Calculated properties

Compound & Space group & Method & Remark & Result \\
\hline
CrW2Se4S2 & Pc & r2SCAN+rVV10 & - & elastic stiffness C44 74.9 GPa; elastic stiffness C55 16.6 GPa; elastic stiffness C66 15.5 GPa; elastic stiffness C15 -0.4 GPa; elastic stiffness C25 -0.7 GPa; elastic stiffness C35 -14.6 GPa \\
Ca$_3$GeBr$_2$ & Immm & r2SCAN+rVV10 & - & electron DOS mass m$_{de}$ 0.45 m0; 300 K effective density of conduction-band states N$_C$ 7.5e+18 per cm³; energy separation to the next conduction band 0.72 eV; effective hole mass 0.44 m0; effective hole mass for density of states calculations 0.75 m0; VB effective density of states at 300 K 1.6e+19 per cm³ \\
FeRu$_4$Zn$_2$Ge & P4/mmm & r²SCAN & - & ΔH$_f$ -0.07 eV/atom \\
CsLuNb6Cl18 & P-31c & r²SCAN & - & m$_e$* in the ab plane 33 m0; electron effective mass along c 3.7 m0 \\
Cu$_3$Co$_4$O$_{12}$ & Im$\bar{3}$ & r2SCAN+U & One compound that might be among its lowest competing phases, Cu5Co19O32 (structure by analogy, space group R3m, with 56 atoms in its primitive cell), went uncalculated, so the energy above the hull may be too low & energy above hull (E$_{hull}$) 146 meV per atom \\
Na$_2$AgPS$_4$ & Pmn2$_1$ & r2SCAN shifted to the HSE06 gap & - & direct absorption edge (α = 1 μm⁻¹) 3.47 eV; calculated blueshift of the absorption onset from the bandgap 0.44 eV; direct absorption edge (α = 10 μm⁻¹) 3.96 eV; direct optical absorption coefficient α at λ = 589 nm 0.00 per μm; ideal PCE at 0.5 μm absorber thickness (direct transitions only) 1.4 % \\
Mn$_2$Ti$_3$S$_8$ & C2/m & HSE06 & - & calculated minimum vertical gap between the valence and conduction bands 0.67 eV \\
CsLaCuO3 & C2/m & r2SCAN+U & - & absolute value of eQV_zz/h at the lanthanum nucleus 40.1 MHz; La NQR frequency ν$_{NQR}$ (highest line) 8.57 MHz; EFG tensor eigenvalue V$_{zz}$ for Cu 2.39 ×10²¹ V/m²; EFG asymmetry parameter η at the Cu site 0.05; absolute value of eQV_zz/h at the copper nucleus 12.7 MHz; Cu NQR frequency ν$_{NQR}$ (highest line) 6.36 MHz \\